{"formula": "a vacancy of In beside an adatom of H in free-standing monolayer InSe", "xc": "r2SCAN+rVV10 + spin-orbit coupling", "remark": "one charge is never the lowest in HSE06 (negative U); a lower state was found; such values missed their lab check", "transition level above valence band (+2/+1) [eV]": -0.10, "transition level below conduction band (+2/+1) [eV]": 2.15, "transition level relative to the vacuum level (+2/+1) [eV]": -6.34}